Simulation summary

Task: estimate the r2SCAN+rVV10 result for O incorporated on the N sublattice (next to 1 Al, 1 In and 4 Sc) in Sc5In2AlN8 (C222) (site fraction 1/16).
Answer: substitution energy -2.30 eV

Q: What does r2SCAN+rVV10 give for Au incorporated on the Sn sublattice in Sn2TiO4 (P42/mbc) (site fraction 1/8)?
A: The substitution energy is 2.48 eV.

Task: estimate the WC result for Mg incorporated on the Zn sublattice (next to 6 Cu and 8 Zn) in Cu4Zn3 (I4/mmm) (site fraction 1/15) (remark: doubtful: it includes the strain energy of another functional's geometry).
Answer: substitution energy 0.17 eV

Q: What does PET-MAD-S 1.6 (machine-learned potential) give for Sn incorporated on the Sb sublattice (next to 2 Au and 3 Se) in AuSb3Se3 (P21/m) (site fraction 1/12)?
A: The substitution energy is -0.24 eV.

Task: estimate the DFT-r2SCAN result for Co incorporated on the Ni sublattice in nickel trialuminide (Pmmm) (site fraction 1/8) (remark: doubtful).
Answer: substitution energy 0.26 eV

Task: estimate the DFT (LDA) result for Mg incorporated on the Ta sublattice (site 1 of 2) in 4Hb-tantalum disulfide (site fraction 1/12) (remark: doubtful: it includes the strain energy of another functional's geometry).
Answer: substitution energy 1.23 eV

Task: estimate the HSE06+D3(BJ) result for I incorporated on the Se sublattice (site 6 of 6) in Hf4SSe6Te (P3m1) (site fraction 1/24) (remark: doubtful: it includes the strain energy of another functional's geometry).
Answer: substitution energy 0.61 eV

Q: What does DFT-HSE06 give for Ir incorporated on the Ru sublattice in RuNiCu (P3m1) (site fraction 1/9)?
A: The substitution energy is -0.52 eV.

Q: What does PET-OMat-S (machine-learned potential) give for As substituting for Se (next to 1 Mn and 2 Pt) in a sheet of MnPt2Se6 (1 in 18)?
A: The substitution energy is 0.82 eV.

Task: estimate the DFT-HSE06 result for As substituting for Te in Cs2PdSeTe (Cm) (1 in 7).
Answer: substitution energy 1.47 eV

Q: What does MS-B86bl give for Au incorporated on the Mg sublattice in barium magnesium fluoride (Cmcm) (site fraction 1/4) (remark: doubtful: it includes the strain energy of another functional's geometry)?
A: The substitution energy is 8.87 eV.

Q: What does vdW-DF2 give for Cd incorporated on the Hg sublattice in MgHgZnTe3 (Cm) (site fraction 1/6) (remark: doubtful: it includes the strain energy of another functional's geometry)?
A: The substitution energy is -1.08 eV.

Task: estimate the r2SCAN+D3(BJ)-ATM result for I incorporated on the S sublattice (site 1 of 6) in WVS3Se (P3m1) (site fraction 1/18) (remark: doubtful: it includes the strain energy of another functional's geometry).
Answer: substitution energy 2.02 eV

Q: What does SCAN give for Sc substituting for In in AgInSe2 (R-3m) (1 in 7) (remark: doubtful: it includes the strain energy of another functional's geometry)?
A: The substitution energy is -3.11 eV.

Q: What does DFT-PBEsol give for Au incorporated on the Co sublattice in Mo2Rh3Co3 (P-6m2) (site fraction 1/9)?
A: The substitution energy is 0.73 eV.

Q: What does DFT-PBEsol give for Si substituting for Al (next to 6 Al, 3 Co, 2 Ni and 3 Ru) in RuCoNiAl3 (P3m1) (1 in 18)?
A: The substitution energy is 0.04 eV.

Task: estimate the DFT-r2SCAN result for Bi substituting for Cu in stannite Cu2HgSiTe4 (I-42m) (1 in 8) (remark: doubtful).
Answer: substitution energy 2.41 eV

Task: estimate the DFT (LDA) result for Sb incorporated on the Hg sublattice in BeHgS2 (R3m) (site fraction 1/13) (remark: doubtful: it includes the strain energy of another functional's geometry).
Answer: substitution energy 1.23 eV

Task: estimate the DFT-r2SCAN result for Cu incorporated on the Ru sublattice in EuRu2P2 (I4/mmm) (site fraction 1/10) (remark: doubtful: it relaxed to a cell whose proportions differ from the given one's by over 8%).
Answer: substitution energy 1.65 eV

Task: estimate the r2SCAN+rVV10 result for I incorporated on the S sublattice (4-fold site) in BaCo2S3 (Cmcm) (site fraction 1/12) (remark: doubtful: it includes the strain energy of another functional's geometry).
Answer: substitution energy 1.53 eV

Task: estimate the SevenNet-l3i5 (machine-learned potential) result for Sb substituting for Se in cubic Na3PSe4 (I-43m) (1 in 16).
Answer: substitution energy 1.49 eV

Task: estimate the DFT-HSE06 result for Ru incorporated on the Rh sublattice in YRh4Ge2 (P42/mnm) (site fraction 1/16) (remark: doubtful: it includes the strain energy of another functional's geometry).
Answer: substitution energy 0.62 eV

Task: estimate the r2SCAN+D3(BJ)-ATM result for Cd incorporated on the Au sublattice in Zr2AuAl2 (C2/m) (site fraction 1/6).
Answer: substitution energy 1.37 eV

Q: What does PET-OMat-S (machine-learned potential) give for Au incorporated on the Pt sublattice in Tb2PtAl6Si4 (R-3m) (site fraction 1/4)?
A: The substitution energy is 1.53 eV.

Q: What does r2SCAN+SOC give for Re incorporated on the Pd sublattice in orthorhombic palladium diselenide (Pbca) (site fraction 1/8) (remark: doubtful: it includes the strain energy of another functional's geometry)?
A: The substitution energy is 0.35 eV.

Q: What does SevenNet-l3i5 (machine-learned potential) give for Se incorporated on the Te sublattice (site 1 of 3) in MgCd5Te6 (P-4m2) (site fraction 1/12)?
A: The substitution energy is -0.25 eV.

Q: What does DFT-HSE06 give for Mn incorporated on the Si sublattice in CdI2-type silicon disulfide (P-3m1) (site fraction 1/9) (remark: doubtful: it includes the strain energy of another functional's geometry)?
A: The substitution energy is 0.09 eV.

Q: What does DFT (LDA) give for Sn incorporated on the P sublattice in ordered Ga0.75Al0.25P (I-42m) (site fraction 1/16) (remark: doubtful: it includes the strain energy of another functional's geometry)?
A: The substitution energy is 2.17 eV.

Task: estimate the AM05 result for F incorporated on the O sublattice (2-fold site) in Al5N3O3 (Pmm2) (site fraction 1/12) (remark: doubtful: it includes the strain energy of another functional's geometry).
Answer: substitution energy 1.36 eV

Q: What does DFT-r2SCAN give for Ti incorporated on the Ga sublattice in ZnGaNO (Pca21) (site fraction 1/8) (remark: doubtful)?
A: The substitution energy is -1.26 eV.

Q: What does r2SCAN+D3(BJ) give for Bi incorporated on the Se sublattice in a sheet of tin diselenide (site fraction 1/24) (remark: doubtful: it includes the strain energy of another functional's geometry)?
A: The substitution energy is 2.13 eV.

Task: estimate the PET-MAD-S 1.6 (machine-learned potential) result for Ag incorporated on the Cu sublattice (6-fold site) in ScCu5 (P6/mmm) (site fraction 1/30).
Answer: substitution energy 0.46 eV